Calculations on LuAlB2O6 (R-3) with DD-RSH-CAM with spin-orbit coupling yield a calculated excess of the least direct gap over the band gap by DD-RSH-CAM of 0.00 eV.
Calculations on K2NaAlF6 (Fm-3m) with r2SCAN+U yield an energy of formation of -3.5 eV per atom.
Calculations on β-pentalithium aluminate with HSE06 hybrid DFT yield a net moment of 0.0 μB per atom.
Experiment gives BaCoO3 (BaNiO3 type, P63/mmc) a density of 6.1 g/cm³. With r2SCAN meta-GGA, we obtain for cubic perovskite barium cobaltite a density of 6.74 g/cm³, an energy above competing phases of 194 meV/atom, a cohesive energy of 4.92 eV/atom and a states at Fermi level of 0.50 per eV per atom.
With r2SCAN meta-GGA, we obtain for Pd2CuCsS4 (Cmmm) a net moment of 0.0 μB per atom.
With r2SCAN meta-GGA, we obtain for MnZnCuO4 (Imma) a net moment of 0.3 μB per atom.
Calculations on Cs3SnF5 (Pm) with r2SCAN meta-GGA yield an energy above competing phases of 23 meV/atom.
With a test of r2SCAN+rVV10's magnetic order (no splitting calculated), we obtain for FeTaO4 (P21/c) a mean altermagnetic splitting in HSE06 of 0.000 eV.
With DFT (PBE), we obtain for UMo8 (R-3) an energy of formation of 0.1 eV per atom.
With HSEsol, we obtain for HgCaO2 (R-3m) an energy of formation of -1.8 eV per atom.
Calculations on SrSi7P10 (P1) with r2SCAN meta-GGA yield a volume of 20 Å³ per atom.
With HSE06 hybrid DFT, we obtain for ordered Cs0.5K0.5Au (Fm-3m) a calculated least direct gap of 1.78 eV.
Calculations on CrHS2 (I41md) with DFT (PBE) yield an energy of formation of -0.5 eV per atom.
With r2SCAN meta-GGA, we obtain for TcNbO4 (P2_1) an energy of formation of -2.3 eV per atom.
Calculations on Be3BaTe4 (Ama2) with r2SCAN+rVV10 yield a density of 5.06 g/cm³, an energy above competing phases of 89 meV/atom and a cohesive energy of 3.77 eV/atom.
Calculations on BeHfSi (P6_3/mmc) with r2SCAN meta-GGA yield a density of 8.52 g/cm³, an energy above competing phases of -89 meV/atom, a cohesive energy of 5.63 eV/atom and a states at Fermi level of 0.119 per eV per atom.